Computed values

With HSE06@PBE, we obtain for Ba1 Ge2 O7 Zr1 (Imma, orthorhombic) a computed band gap of 3.9 eV.
With vdW-DF-C09, we obtain for BaCd2CTe (P3m1) a shear modulus (VRH average) of 25.31 GPa, a VRH-averaged elastic modulus E of 65.76 GPa, an elastic stiffness constant C$_{11}$ of 80.53 GPa, an elastic stiffness constant C$_{12}$ of 39.45 GPa, an elastic stiffness constant C$_{13}$ of 38.32 GPa and an elastic stiffness constant C$_{33}$ of 98.99 GPa.
Calculations on Co3 Fe4 Ni1 (P4/mmm, tetragonal) with LAK (remark: doubtful: it includes the strain energy of another functional's geometry) yield a formation enthalpy of -0.2 eV per atom.
Calculations on Ni1 Ti2 (Fm-3m, cubic) with DFT-r2SCAN (remark: doubtful: it includes the strain energy of another functional's geometry) yield a formation enthalpy of 0.1 eV per atom. When Ni1 Ti2 (Fd-3m) is measured, the formation enthalpy is -20 kcal/mol (298 K).